First-principles data

Q: What does HSE06 hybrid DFT give for a mercury-for-indium substitution (HgIn) in bixbyite In2O3 (charge 0, spin 1/2, on the In site with 6 O at a mean 2.19 Å, about C2 symmetry)?
A: The total spin-up minus spin-down population of the Hg atoms is 0.21 electrons, the total spin-up minus spin-down population of the In atoms is -0.02 electrons and the total spin-up minus spin-down population of the O atoms is 0.81 electrons.

Task: estimate the DD-PBE0 on HSE06 geometries result for a mercury-for-titanium substitution (HgTi) in antiferrodistortive SrTiO3 (charge -1, spin 1/2, about C1 symmetry) (remark: this charge is never the stable one; some of the distortion may be the host's own).
Answer: total spin-up minus spin-down population of the Hg atoms 0.27 electrons, total spin-up minus spin-down population of the O atoms 0.70 electrons, total spin-up minus spin-down population of the Sr atoms -0.01 electrons and total spin-up minus spin-down population of the Ti atoms 0.04 electrons